Calculated properties

Q: What does B3LYP-D4/C-PCM give for the first intermediate in the aqueous cleavage of the B-O bond of BF2-OSi(OH)3 (a cluster model of borosilicate glass) by water (helped by NH3) (3 further explicit waters, etchant at 1 mol/L, associative path; at this point: adduct)?
A: The B-O distance (bond to the leaving group) is 1.438 Å.

Q: What does B3LYP-D4/C-PCM give for the second intermediate in the aqueous cleavage of the B-O bond of BF2-OSi(OH)3 (a cluster model of borosilicate glass) by HF2⁻ with NH4⁺ (3 further explicit waters, etchant at 1 mol/L, its parts already together, associative path; at this point: adduct)?
A: The B-O distance (bond to the leaving group) is 1.518 Å.

Task: estimate the B3LYP-D4/C-PCM result for the first transition state in the aqueous cleavage of the B-O bond of B(OH)2-OSi(OH)3 (a cluster model of borosilicate glass) by acid hydrolysis with H3O⁺ (2 further explicit waters, etchant at 1 mol/L, associative path; at this point: B-O forms).
Answer: B-O distance (bond to the leaving group) 1.407 Å, magnitude of the imaginary frequency 193 cm-1, B-O distance (forming bond) 1.887 Å and angle between the forming bond and the bond to the leaving group 100 degrees

Q: What does B3LYP-D4/C-PCM give for the first intermediate in the aqueous cleavage of the B-O bond of B(OH)F-OSi(OH)3 (a cluster model of borosilicate glass) by HF with H3PO4 (3 further explicit waters, etchant at 1 mol/L, its parts already together, associative path; at this point: adduct)?
A: The B-O distance (bond to the leaving group) is 1.423 Å.